DFT results

CCSD(T)//ωB97X-D3(BJ) gives the gas-phase dissociative ionization e⁻ + CHBrI → CHI⁺ + Br + 2 e⁻ (remark: not checked against measurements) a thermochemical threshold energy at 0 K of 11.51 eV.
r2SCAN with semicore states predicts that an O atom (bonded to 3 In and 1 Zn at 2.10 to 2.36 Å) in amorphous In-Zn oxide (In:Zn = 2:1) (defect-free, quenched sample 2) (remark: such values missed their lab check; a learned potential made the glass) has a quadrupole coupling C_Q of ¹⁷O of 2.30 MHz.
HSE06 on r2SCAN geometries gives an O atom (bonded to 1 In and 2 Zn; 3.90 Å from the defect) at interstitial H (charge -1; as H on metal; nearest metals Zn at 1.6 Å, In at 2.5 Å, Zn at 2.7 Å, Zn at 3.0 Å and In at 3.1 Å) in amorphous InGaZnO4 of low density (4.75 g/cm³) (remark: such values missed their lab check; a learned potential made the glass; usually not the lowest form at this charge; includes a lasting rearrangement of the glass) a quadrupole coupling C_Q of ¹⁷O of 5.91 MHz.
DFT (r2SCAN) gives Na_i in amorphous CaMgSi$_2$O$_6$ (q = +1 e, averaged over the simulation cells) (remark: not checked against measurements; a learned potential made the glass) a barrier to migrate 10 Å from its lowest site of 1.87 eV.
rev-vdW-DF2 gives the reaction H2O* → OH* + H* on Si-terminated tetragonal MoSi2(112) precovered with 14.5 O per nm² (1.24 nm² cell) (remark: the layer has a lower arrangement that the search missed; the barrier may be too high, as the path starts above the reactants' lowest state; the surface itself rearranges; the layer rearranges into a higher form than its reference, and a lower one may exist; may include a further rebuilding of the surface) a O-H distance in the transition state (breaking bond) of 1.18 Å, a magnitude of the transition state's imaginary frequency (rigid slab) of 973 cm-1, a net Bader charge on the adsorbate in the transition state of -0.31 e and a zero-point correction to the forward barrier of -0.17 eV.
r2SCAN+rVV10 predicts that hexafluoroacetylacetone (enol) adsorbed on Si0.5Ge0.5(100)-(2×1), with one H on each dimer atom (molecular adsorption, coverage 0.82 nm⁻²) (remark: one random arrangement of the alloy; at best metastable, as a reacted form is lower in r2SCAN+rVV10) has a net Bader charge on the adsorbate of -0.05 e and a vacuum level shift on adsorption of -0.05 eV.
hybrid DFT (HSE06) gives a W dopant on a Hf site (W$_{\mathrm{Hf}}$) in monoclinic hafnium oxide (space group P2$_1$/c) (charge -1, spin 3/2, about C1 symmetry, nucleus: W with 7 O at 2.03 to 2.72 Å, part of the defect and with the most spin) (remark: transition-metal guests' couplings missed their lab check; the orbital term is left out, and may be large; the isotropic part lacks core polarization; in a test radical the isotropic part was over 25% off the all-electron value) an axial ¹⁸³W hyperfine coupling b (A∥ = a + 2b) of 1.74 MHz.
r2SCAN+rVV10 with PBEsol's Born charges and ε∞ predicts that an anatase TiO$_2$ supercell of 12 formula units with 2 Ti replaced by Dy and 1 O vacancy (lowest in energy of the arrangements tried, relaxed to σ$_{ij}$ = 0, P1 space group, ideal anatase frame with a ≤ b, one domain, fixed-strain response at 0 K) (remark: this method missed its lab check; the anatase cell is partly reconstructed) has a mean static permittivity of 30.0, a static permittivity along a of 26.1, a static permittivity along b of 31.5 and a static permittivity along c of 32.3.
DFT (PBEsol) gives Pt migration by the vacancy mechanism in Ni (space group Fm-3m) (path: the lowest for long-range travel, on Ni's site, paired with a vacancy of Ni) (remark: a rival form or path lies close; the same calculation in RPBE missed its lab check) a migration volume (positive if pressure raises the barrier) of 1.0 Å³, a slope of the migration barrier with tensile biaxial strain in the (111) plane (minimum over orientations) of -45 meV/%, a slope of the migration barrier with tensile biaxial strain in the (111) plane (maximum over orientations) of 4 meV/%, a slope of the migration barrier with tensile strain under uniaxial stress along [100] (minimum over orientations) of -99 meV/% and a slope of the migration barrier with tensile strain under uniaxial stress along [100] (maximum over orientations) of 44 meV/%.
LAK on r2SCAN geometries gives a Zn atom (bonded to 4 O; to 5 O without the defect; 3.80 Å from the defect) at an O vacancy holding one H (charge +1; as H on metal; the missing O was bonded to 1 In, 1 Ga and 2 Zn; nearest metals Zn at 1.9 Å, Ga at 1.9 Å, In at 2.2 Å, Zn at 2.4 Å and In at 3.4 Å) in non-crystalline In–Ga–Zn oxide with [In]:[Ga]:[Zn] = 1:1:2 (remark: such values missed their lab check; a learned potential made the glass) a quadrupole coupling C_Q of ⁶⁷Zn of -16.2 MHz.
r2SCAN + Landauer transport predicts that the Si-terminated fluorite NiSi2(111) / 7 atomic planes of N-terminated rock-salt TiN(111) / Si-terminated fluorite NiSi2(111) junction (films in order from the bottom, supercell of 7/12/7 surface cells, strained ≤ 1.9% to match, close-packed rows of each film at 11° then 11° to those of the film below, no misorientation between the two leads) (remark: this method missed its lab check on sharp joins of pure metals; an idealized interface) has a specific resistance of 3.59 fΩ m², a mean electron reflection probability of 66.3 % and a Landauer conductance per area of 0.1844 ×10¹⁵ S/m².
HSE06 on r2SCAN geometries predicts that an O atom (bonded to 3 In; 3.49 Å from the defect) at an O vacancy holding two H (charge +2; as one H on metal and a hydroxyl; the missing O was bonded to 1 In, 1 Ga and 2 Zn; nearest metals Zn at 1.8 Å, Zn at 2.0 Å, Ga at 2.2 Å, In at 2.9 Å and Zn at 3.3 Å) in amorphous In-Ga-Zn oxide (In:Ga:Zn = 2:1:2) (remark: such values missed their lab check; a learned potential made the glass) has a quadrupole coupling C_Q of ¹⁷O of 4.41 MHz.
DFT (r2SCAN) gives a freestanding nanowire (growth direction [100], diameter 0.55 nm) of trimolybdenum silicide (space group Pm$\bar{3}$n) (8 atoms per unit cell, composition Mo$_6$Si$_2$) (remark: not checked against measurements; magnetic here, unlike the bulk, perhaps spuriously) an excess energy over the bulk crystal (0 K) of 1.900 eV/atom and an excess energy per nominal surface area (0 K) of 2.87 J/m².
r2SCAN-D4//ωB97X-D3(BJ) gives the gas-phase reaction Al(CH3CH(CH3)O)(CH3)2 + HOSiH2OSiH2OH → Al(OSiH2OSiH2OH)(CH3CH(CH3)O)(CH3) + CH4 (path: direct proton transfer from the second OH; second reactant: a molecular model of a pair of neighbouring silanols; surface modeled: silica) (remark: not checked against measurements) a transition-state enthalpy at 298 K (relative to the separated reactants, singlet path, step 2 of 2) of -161.7 kJ/mol.
B2GP-PLYP-D3(BJ)//ωB97X-D3(BJ) gives gaseous GeMe(NMe2) (name: (dimethylamido)(methyl)germanium) (remark: not checked against measurements) a vertical ionization energy of 8.17 eV, an adiabatic ionization energy of 7.77 eV, an adiabatic electron affinity of 0.03 eV and an anion vertical detachment energy of 0.37 eV.
HSE06 on r2SCAN+rVV10 geometries predicts that rocksalt-structured ZnO with substitutional Mg at a cation fraction of 66.7% (no applied stress, one SQS realization with cell contents Mg$_{32}$Zn$_{16}$O$_{48}$) (remark: this method missed its lab check) has a computed band gap (counting any defect levels) of 4.57 eV.
rev-vdW-DF2 gives an ordered monolayer of the sulfonic acid C4H10O3S (R-SO3H → RSO3* + ½ H2, R = butyl) on bare Ru(0001) (3.97 molecules per nm², 1 per cell) (remark: this kind of calculation missed its lab check; such changes were mostly too negative) a change in work function on coating of -2.93 eV.
HSE06 on r2SCAN+rVV10 geometries predicts that a vacuum-separated Hf$_{0.5}$Zr$_{0.5}$O$_2$ ($\bar{1}$01) slab containing 8 cation layers and constructed from the monoclinic structure (space group P21/c) (alternating Hf/Zr planes, under +3% in-plane biaxial strain, no adsorbates) (remark: not checked against measurements; the k-mesh can miss a band edge) has an electron affinity (from the bulk band edge, mean of both faces) of 1.74 eV.
ωB97M-V//ωB97X-D3(BJ) predicts that gaseous IrI3⁻ (doublet, anion of: iridium triiodide) (remark: a ground state's spin is unsure) has an electronic energy of the quartet relative to the doublet of 0.08 eV.
optB88-vdW//rev-vdW-DF2 predicts that SiCl3F adsorbed on Si-terminated PtSi(011) (axes b < a < c) (remark: the same calculation in rev-vdW-DF2 missed its lab check on binding energies) has a harmonic free energy of adsorption at 10 Pa (200 °C) of 0.72 eV, a harmonic free energy of adsorption at 10 Pa (300 °C) of 0.95 eV and a harmonic free energy of adsorption at 10 Pa (400 °C) of 1.19 eV.
HSE06 on r2SCAN geometries predicts that an In atom (bonded to 5 O and 1 H; to 6 O without the defect; 2.12 Å from the defect) at an O vacancy holding one H (charge +1; as H on metal; the missing O was bonded to 2 In and 2 Zn; nearest metals Zn at 2.0 Å, In at 2.2 Å, In at 2.2 Å, Zn at 2.5 Å and Zn at 3.5 Å) in non-crystalline In–Ga–Zn oxide with [In]:[Ga]:[Zn] = 2:1:1 (remark: such values missed their lab check, which had only other elements; a learned potential made the glass) has a quadrupole coupling C_Q of ¹¹⁵In of -111 MHz.
ωB97X-D3(BJ) gives the gas-phase silylation Pt(CH3)3Cp + Si2H6 → Pt(SiH3)(CH3)2Cp + SiH3CH3 a Pt-Si distance (new bond in the first product) of 2.28 Å, a Pt-Si Mayer bond order (new bond in the first product) of 0.97, a Hirshfeld charge on the Pt in the first product of 0.40 e, a Si-C distance (new bond in the second product) of 1.87 Å, a Si-C Mayer bond order (new bond in the second product) of 1.10 and a Hirshfeld charge on the Si in the second product of 0.31 e.
ωB97M-V//ωB97X-D3(BJ) predicts that the gas-phase ion-pair formation e⁻ + Zr(iPr)Cl3 → Zr(iPr)Cl2⁺ + Cl⁻ + e⁻ (remark: not checked against measurements) has a thermochemical threshold energy at 0 K of 8.01 eV.
PBE0-D3(BJ)//ωB97X-D3(BJ) gives the electron-induced cleavage of a free HfCl(OH)$_3$ molecule into neutral HfCl(OH)$_2$, the OH⁺ fragment ion and 2 outgoing electrons (remark: not checked against measurements) a thermochemical threshold energy at 0 K of 18.48 eV.
r2SCAN+rVV10 predicts that a C atom (bonded to 3 F and C) of intact adsorbed CF3COOH on bare Cu(111) slab (adsorbed at an areal density of 1.14/nm²) has a shortest bond length C-F of 1.33 Å, a longest bond length C-F of 1.34 Å, a bond length C-C of 1.54 Å and a height above the adsorbate-free surface's top heavy atom of 4.6 Å.
a mean-field microkinetic model on r2SCAN+rVV10//rev-vdW-DF2 (worse than guessing on published processes) predicts that the Ti(N(CH$_3$)$_2$)4/SiH$_3$N(CH$_3$)$_2$ thermal ALD process for TiSi$_2$ on Si-terminated TiSi$_2$(111) (C54 phase) (doses: 10 Pa for 2 s then 100 Pa for 10 s, with 5 s purges) (remark: this model missed its lab check; growth from the precursor alone may be false; the model has no sink for the precursor's carbon, so any that stays limits growth; saturation is unsure, as dense layers rebuild the surface; no growth of TiSi2, with solid SiC favoured; that may be false, as this functional puts deposition too far uphill; the precursor alone deposits more if its residues can form a compound) has a net Si growth per cycle (300 °C) of 0.00 atoms/nm², a net Ti growth per cycle (300 °C) of 0.00 atoms/nm², a net Si growth per cycle (400 °C) of 0.00 atoms/nm² and a net Ti growth per cycle (400 °C) of 0.00 atoms/nm².
r2SCAN+rVV10 predicts that a shorted capacitor of polar (Pca21) Hf0.5Zr0.5O2 (001) between RhAl(110) electrodes (8 cation planes thick, ordered alloy, CsCl-type RhAl strained to fit the film, abrupt single-domain model, polarization counted from cubic fluorite, polarized from bottom to top, with one O vacancy in the outermost layer at the top interface, one per 79 Å², neutral cell) (remark: not checked against measurements) has a distance from the emptied site to the nearest Zr (after relaxation) of 2.02 Å, a distance from the emptied site to the nearest Rh (after relaxation) of 2.10 Å, a distance from the emptied site to the nearest O (after relaxation) of 2.11 Å, a distance from the emptied site to the nearest Hf (after relaxation) of 1.85 Å and a distance from the emptied site to the nearest Al (after relaxation) of 2.82 Å.
DFT (r2SCAN) predicts that a Zn atom (bonded to 4 O; 3.08 Å from the defect) at interstitial H (charge -1; as H on metal; nearest metals Zn at 1.7 Å, In at 2.0 Å, Zn at 2.4 Å, Zn at 3.1 Å and Ga at 3.3 Å) in non-crystalline In–Ga–Zn oxide with [In]:[Ga]:[Zn] = 1:1:4 (remark: such values missed their lab check; a learned potential made the glass; usually not the lowest form at this charge) has a quadrupole coupling C_Q of ⁶⁷Zn of -10.7 MHz and a field-gradient asymmetry η of 0.50.
hybrid DFT (HSE06) predicts that missing O atom with 2 F atoms added, near the boundary of amorphous HfO$_2$ on amorphous InGa$_3$Zn$_2$O$_8$ (within non-crystalline InGa$_3$Zn$_2$O$_8$, 6.3 Å from interface no. 1) (remark: one site in one model) has a net spin moment (charge state 0) of 0.00 μB.
RPBE//rev-vdW-DF2 gives splitting of Co(C$_2$H$_4$)Cl* into CoCl* + C$_2$H$_4$* on the mixed aluminum/cobalt-terminated CoAl(110) surface (remark: the top lies below the separated reactants or products) an activation barrier from the adsorbed reactant of -0.11 eV.
scalar-relativistic ωB97M-V gives an isolated Sr⁰–Au⁰ atom pair (ΔE = E$_{pair}$ − ΣE_atom, lowest electronic state identified) (remark: not checked against measurements) an interaction energy (0.8 Å apart) of 662.9 eV, an interaction energy (0.9 Å apart) of 404.5 eV, an interaction energy (1 Å apart) of 250.7 eV, an interaction energy (1.1 Å apart) of 158.3 eV, an interaction energy (1.2 Å apart) of 101.6 eV and an interaction energy (1.3 Å apart) of 65.88 eV.
rev-vdW-DF2//r2SCAN+rVV10 predicts that the reaction O-Ru(C5H5)* + H2 → O-RuH* + CpH (co-reactant's ligand exchange; following O-H* + RuCp2 → O-Ru(C5H5)* + CpH; the grafted Ru is bonded to one O and one OH of the surface) on hydroxylated (101) surface of α-cristobalite SiO$_2$, 4.9 OH nm⁻², all single silanols (1.63 nm² surface cell) (remark: not checked against measurements) has an adsorption energy before reaction (negative if bound) of -0.35 eV, a reaction energy (from the separated reactants to the separated products) of 3.01 eV, a reaction energy (from the separated reactants to the separated products, at the best site found) of 2.99 eV, a reaction energy (from the separated reactants to the adsorbed products, before desorption) of 0.14 eV and a desorption energy of the gaseous product of 2.87 eV.